First-principles data

Task: estimate the r²SCAN result for ThCr2Si2-type BaPd2As2 [I4/mmm].
Answer: unsigned quadrupole coupling constant (QCC) of As 119 MHz and highest NQR transition frequency for As 59.7 MHz

Task: estimate the r²SCAN result for Zr2Co3Al [P63/mmc].
Answer: unsigned quadrupole coupling constant (QCC) of Co 24.9 MHz, highest NQR transition frequency for Co 5.00 MHz, electric field gradient Vzz at Al -1.19 ×10²¹ V/m², asymmetry parameter η of the Al EFG tensor 0.00, unsigned quadrupole coupling constant (QCC) of Al 4.23 MHz and highest NQR transition frequency for Al 1.27 MHz